ordered Ba0.25Sr0.75ZrO3 (P-42m), (001) biaxial strain, ε = -0.5%; DFT-r2SCAN (remark: doubtful); directional harmonic mean hole mass ⟨1/mh*⟩⁻¹ 3.199 mₑ
In3PAsSb (Pm); DFT-PBEsol; polycrystalline shear modulus in the Voigt-Reuss-Hill approximation 25.20 GPa; modulus of elasticity (Hill average) 65.26 GPa; Poisson's ratio (Voigt–Reuss–Hill average) 0.295; Vickers hardness (empirical model) 3.805 GPa; longitudinal wave speed cL in a polycrystal 3.999 km s⁻¹; transverse wave speed cT in a polycrystalline solid 2.157 km s⁻¹
Mg2Cd3AgCu2 (C222); MS-B86bl; theoretical energy gap 0.0 eV
Pb5SnS3Te3 (P3m1), -1.2% [0001] uniaxial strain; DFT-PBEsol (remark: doubtful: the gap is so narrow that the bands may be inverted); electron effective mass 0.12 mₑ
TiZnPb2 (P4/mmm); DFT-PBEsol (remark: without LO-TO splitting); highest optical phonon frequency at Γ 174 1/cm
In3Ga4P3Sb4 (R3m), under an applied pressure of 4 GPa; DFT-r2SCAN; ΔV/V -6.053 %
cesium bismuth telluride (C2/m), (100) biaxial strain, ε = +1%; DFT-PBEsol; electron effective mass 0.16 mₑ
WNi2Ga (P4/mmm); DFT-r2SCAN; elastic modulus C13 191.3 GPa; elastic modulus C33 253.2 GPa; elastic modulus C44 138.8 GPa; Poisson's ratio (Voigt–Reuss–Hill average) 0.326; longitudinal wave speed cL in a polycrystal 5.245 km s⁻¹; transverse wave speed cT in a polycrystalline solid 2.663 km s⁻¹
Cr3AgSe8 (C2/m), spin-paired calculation; r²SCAN-L; theoretical energy gap 0.0 eV
Sn6Ge5C (P3m1); DFT-HSE06; theoretical energy gap 0.0 eV
SmLa2O4Cl (P4/mmm); DFT-r2SCAN; density of states within about 0.2 eV of the Fermi energy 0.611 states/eV per atom; near-EF spin polarization 100 %; highest spin moment of any atom 4.875 μ_B
Nb2Fe3Pt3 (Pmmm); MGGAC; density of states within about 0.2 eV of the Fermi energy 0.527 states/eV per atom; near-EF spin polarization -53.04 %; highest spin moment of any atom 2.825 μ_B
HfTi3C2N2 (Pmmm); DFT-r2SCAN; mean atomic volume 10 A^3/atom
AlGeTaO6 (P42nm), +3% uniaxial strain along [001]; DFT-HSE06; theoretical Eg^dir 3.551 eV; strain energy 11.41 meV per atom; stress along the uniaxial loading direction (positive for tension) 12.21 GPa
Cr4AgZnS8 (F-43m); DFT-r2SCAN; density of states within about 0.4 eV of the Fermi energy 0.326 states/eV per atom; near-EF spin polarization 70.20 %; polycrystalline shear modulus in the Voigt-Reuss-Hill approximation 26.73 GPa; modulus of elasticity (Hill average) 73.06 GPa; elastic modulus C11 119.5 GPa; elastic modulus C12 77.30 GPa
HfTiGe2O8 (I-4), +1.6% biaxial strain in the (001) plane; WC; strain energy 7.562 meV per atom; direction-averaged in-plane stress σip (positive for tension) 7.594 GPa